compound; space group; system; theory; remark; result
ordered Ba₀.₂₅Sr₀.₇₅O(201) surface; Cmmm, No. 65; BaSr₃O₄-terminated, with BaSr₃O₄ beneath, from the bulk band edges; r²SCAN; -; electron affinity (EA) 0.47 eV
ErBa₂Cl₇(102) surface; P2₁/c, No. 14; terminated by 2 Cl, with Cl beneath, from the bulk band edges; r²SCAN+rVV10; 4f levels left out; electron affinity (EA) 2.26 eV
ZnBe2Se3; Cc; N on Se's site, site 4a at 0.13 0.26 0.87, in the growth that favours it most; r²SCAN with HSE06 band edges; -; midgap formation energy 1.33 eV
hexagonal tantalum disilicide(10-11) surface; -; terminated by half a layer of Si, with Si beneath; r²SCAN; -; surface formation energy 1.99 J/m²
corundum-type vanadium sesquioxide(0001) surface; -; V-terminated, with 3 O beneath; r²SCAN; -; surface formation energy 1.57 J/m²
HfBi₂CaO₆; R3, No. 146; Cr_Hf center; HSE06; further charges may be stable; "(-/4-) defect level above the top of the valence band 3.53 eV; (-/4-) defect level below the bottom of the conduction band 0.75 eV"
Ba₁₂Cl₅F₁₉(10-10) surface; P-62m, No. 189; F-terminated, with BaF beneath, from the bulk band edges; HSE06; -; electron affinity (EA) -0.35 eV
L12 Pd₃Fe(100) surface; -; FePd-terminated, with 2 Pd beneath and, on the other side, terminated by 2 Pd, with FePd beneath; r²SCAN; -; "mean specific surface energy 1.85 J/m²; half the trace of the mean surface stress tensor (tensile positive) 1.9 N/m"
B-tantalum pentoxide; -; V_O center, frac. coords [0.11, 0.45, 0.97], Wyckoff symbol 8f; r²SCAN with HSE06 band edges; further charges may be stable; "(2+/+) defect level above the top of the valence band 3.84 eV; (2+/+) defect level below the bottom of the conduction band 0.86 eV"
BeGeN2; Pna21; (100) surface, ending in BeGeN2 over BeGeN2, from the bulk band edges; r²SCAN; -; ionization energy 6.20 eV
NiMgBaF₆(10-10) surface; P-31c, No. 163; terminated by half a layer of Ba₂F₄, with MgNi beneath, from the bulk band edges; HSE06; -; ionization energy 7.51 eV
RuMg₂LiH₇; P6₃/mmc, No. 194; self-trapped electron; r²SCAN; no self-trapped carrier was found; polaron binding energy 0.00 eV
FeBiCa₂O₆(110) surface; C2/m, No. 12; terminated by half a layer of Bi, with O beneath; r²SCAN+U; -; perpendicular relaxation of the outermost bismuth atoms away from the slab's central plane -0.05 angstrom
Sr₂BaF₆; I4/mmm, No. 139; Li_Sr center; DD-RSH-CAM; further charges may be stable; "(+/0) defect level above the top of the valence band 2.06 eV; (+/0) defect level below the bottom of the conduction band 10.42 eV; (0/-) defect level above the top of the valence band 3.96 eV; (0/-) defect level below the bottom of the conduction band 8.53 eV"
AgSrTeF; P4/nmm, No. 129; V_Ag⁰ center, μ_Ag at the Ag-rich limit; r²SCAN; -; defect formation energy without geometry optimisation 0.72 eV
MnInF3; P-1; (100) surface, ending in In over F; r²SCAN+U+rVV10; -; sphere-integrated magnetisation of the outermost manganese atoms 4.11 μ_B